Calculated properties

C12H10CuN12 [P-1, #2], ε_biax = +1.5% in the (001) plane | PBE0-1/3 | net magnetic moment: 0.03 μB per atom